Computed values

GAM gives CsBe₂I₅ in C2 a Voigt–Reuss–Hill shear modulus of 5.06 GPa, an E_VRH of 12.90 GPa, a VRH Poisson's ratio of 0.275, a longitudinal sound velocity vl (polycrystalline) of 2.043 km s⁻¹ and a transverse elastic wave velocity in the polycrystal of 1.137 km s⁻¹.

MACE-MPA-0+D3(BJ) (machine-learned potential) predicts that In₂Sc₃BN₆ in Pm (remark: without LO-TO splitting) has an ω_max(Γ) of 1172 1/cm.

evGW0@r²SCAN predicts that KSbI4 in C2/m (-0.75% biaxial strain in the (100) plane) (remark: doubtful: the k-points may have missed a band edge, or a crossing of bands) has a computed electronic band gap of 2.91 eV.

HSE06 predicts that CoNiAgAl₃ in P4mm has a N(E) within ~0.4 eV of EF of 0.243 states/eV per atom, a DOS spin polarization near EF of -7.25 % and a maximum site-projected spin moment of 1.124 μ_B.

PBEsol predicts that CdTiBr₆ in R3̄ has a computed direct band gap of 1.335 eV.

LDA gives Na₂SeS in P6₃mc ((101̄0) biaxial strain, ε = +1.6%) a mean atomic volume of 22.2 Å³/atom.

GFN1-xTB (tight binding) predicts that SnGeSi₄N₈ in Pm has a hole effective mass (harmonic mean over directions) of 2.424 m_0, a Voigt–Reuss–Hill shear modulus of 65.70 GPa, an E_VRH of 170.8 GPa, a VRH Poisson's ratio of 0.300 and an empirically predicted hardness HV of 9.920 GPa.

PBEsol gives Ga6As3P2Sb in Cm (+2% uniaxial strain along [001]) an E(ε) − E(0) of 2.997 meV/atom and a uniaxial stress (+ tensile, − compressive) of 2.107 GPa.